First-principles data

crystal; case; theory; remark; solution energy of N taking up HF and NH3 and giving off H2O [eV per N]; doping-induced change in vacuum-level offset (absolute value) [eV]
a free-standing (-111) film of 6 cation layers cut from monoclinic (P21/c) ZrO2; bare, doped with 1 N for O and 1 F for O per 44 Å² cell, dopants in the middle layers; PBEsol on r2SCAN+rVV10 geometries; not checked against measurements; 1.526; 0.10